DFT results

r²SCAN+rVV10 predicts that hydrogen on the nitrogen site (H_N) in hexagonal BN has a Q_Bader(H), q = +2 of -0.61 e, a Q_Bader(H), q = 0 of -0.68 e and a Q_Bader(H), q = -1 of -0.68 e.
LAK gives H interstitial in an electrode/dielectric/electrode stack of (001)-oriented monoclinic HfO2 between TaC(001) (3.8 Å deep in the electrode from interface 2, areal density 7.5×10¹³ cm⁻²) (remark: one site in one model) a Bader partial charge of H of -0.21 e.